Ni2TiSi (Pnma) by r2SCAN -> magnetization M 0.00 μB/atom
Hg8Cd7IrTe8Se8 (P1) by r2SCAN+rVV10 -> magnetization M 0.00 μB/atom
Sr2MgSb2 (Cmc2_1) by r2SCAN+rVV10 -> magnetization M 0.00 μB/atom
CuMgInTe3 (P-4) by r2SCAN -> magnetization M 0.00 μB/atom
YTa3C4 (R-3m) by r2SCAN -> magnetization M 0.00 μB/atom
indium germanate (In2Ge2O7) (P2_1/c) by r2SCAN+rVV10 -> magnetization M 0.00 μB/atom
half-Heusler HoAuPb by r2SCAN (remark: 4f moments left out) -> magnetization M 0.00 μB/atom
Mo2GaC MAX phase (P63/mmc) by revTPSS -> magnetization M 0.00 μB/atom
BaAg3Cd2 (P6/mmm) by r2SCAN -> magnetization M 0.00 μB/atom
Ti2NbMo2 (R-3m) by r2SCAN (remark: the magnetic order is undecided) -> magnetization M 0.06 μB/atom
Ba3Ti3O8 (C2/m) by r2SCAN (remark: the magnetic order is undecided) -> magnetization M 0.14 μB/atom
ZrTa2Al4 (I4/mmm) by r2SCAN -> magnetization M 0.00 μB/atom
KCd4As3 (R-3m) by r2SCAN -> magnetization M 0.00 μB/atom
Nb4Mo3Ru (Pmmm) by r2SCAN -> magnetization M 0.00 μB/atom
Hg11Cd12FeO24 (C2/m) by r2SCANh (remark: the magnetic order is undecided) -> magnetization M 0.08 μB/atom
InRuO4 (P2_1/c) by r2SCAN -> magnetization M 0.00 μB/atom
Co17Ge7O32 (P-43m) by HSE06 (remark: the magnetic order is undecided) -> magnetization M 0.66 μB/atom
CsCuO2 (Cmcm) by HSE06 -> magnetization M 0.00 μB/atom
Al2SiTe (Pna2_1) by r2SCAN -> magnetization M 0.00 μB/atom
La36W5SbO72 (P-1) by r2SCAN (remark: the magnetic order is undecided) -> magnetization M 0.01 μB/atom
ScHf2N3 (P-3m1) by PBEsol -> magnetization M 0.00 μB/atom
SrLa31 (Pm-3m) by r2SCAN -> magnetization M 0.00 μB/atom
La4Ge3Sb (Cmmm) by r2SCAN -> magnetization M 0.00 μB/atom
Zn2SiS4 (I-4) by r2SCAN+rVV10 -> magnetization M 0.00 μB/atom
LuBi15O24 (P1) by r2SCANh -> magnetization M 0.00 μB/atom
Cu3Nb2O8 (P-1) by r2SCAN (remark: the magnetic order is undecided) -> magnetization M 0.08 μB/atom
Mo2Te3Se (P3m1) by HSE06+D3 -> magnetization M 0.00 μB/atom
Y4RhAg (F-43m) by r2SCAN -> magnetization M 0.00 μB/atom
Pt2GeBi3 (Pm) by r2SCAN -> magnetization M 0.00 μB/atom
Li2CoO2 (P-3m1) by r2SCAN -> magnetization M 0.00 μB/atom
MnW7(P2O7)8 (P-1) by HSE06 (remark: the magnetic order is undecided) -> magnetization M 0.21 μB/atom
Ba2LaTaO6 (C2/m) by HSE06 -> magnetization M 0.00 μB/atom